When Ca3GeS (Cmcm) is calculated with r2SCAN+rVV10, the mass density is 2.75 g cm⁻³, the energy relative to competing phases is 136 meV per atom, the cohesive energy is 4.05 eV per atom and the DOS at EF is 0.14 per eV per atom.
We ran DFT (r2SCAN) on LaVMn2 (Cmcm) and found that its mass density is 5.97 g cm⁻³, its energy relative to competing phases is 38 meV per atom, its cohesive energy is 3.85 eV per atom and its DOS at EF is 0.69 per eV per atom.
When Nb2SeO6 (Imm2) is calculated with r2SCAN+rVV10, the V/N is 14.8 Å³/atom.
We ran HSE06 fit to orders on Fe9F31 (P1) (transition: Curie) and found that its mean-field estimate of the Curie point from Jij fitted to HSE06 spin-configuration energies is 561 K, its Curie-Weiss temperature from HSE06 energy mapping is -514 K, its width of the magnon spectrum from mapping HSE06 energies of magnetic orders onto a spin model is 62 meV and its spin-wave stiffness D from HSE06 energy mapping is 961 meV Å².
We ran DFT (r2SCAN) on Hf3Fe6H8 (I41/a) and found that its maximum local magnetic moment is 2.59 μ_B, its magnetic polarization J is 1.26 T, its unsigned degree of spin polarisation at EF is 11 % and its magnetic energy difference ΔE = E_other − EFM (lowest-energy other order) is 110 meV per magnetic atom.
We ran DFT (r2SCAN) on BaMnIn3 (Pm-3m) and found that its net magnetization is 0.00 μ_B/atom.
We ran r2SCAN+rVV10 on GaSi2Sb (P-42m) and found that its V/N is 23.9 Å³/atom.
We ran r2SCAN+U on SrAcFeTaO6 (P-1) and found that its energy cost of O2 loss is 6.77 eV per molecule and its relative mass loss Δm/m0 for the first O2 release step is 2.5 %.
When Ca2PdZrO6 (P21/c) is calculated with DFT (r2SCAN), the net magnetization is 0.00 μ_B/atom.
When V2FeAl (F-43m) is calculated with DFT (r2SCAN), the net magnetization is 0.74 μ_B/atom.
We ran r2SCAN+rVV10 on Cu2Sn2O5 (P4/mmm) and found that its mass density is 5.64 g cm⁻³, its energy relative to competing phases is 327 meV per atom, its cohesive energy is 4.42 eV per atom and its DOS at EF is 0.08 per eV per atom.
We ran DFT (r2SCAN) on Fe2PdSn (Cmcm) and found that its maximum local magnetic moment is 2.95 μ_B, its magnetic polarization J is 1.11 T, its unsigned degree of spin polarisation at EF is 36 % and its magnetic energy difference ΔE = E_other − EFM (lowest-energy other order) is 14 meV per magnetic atom.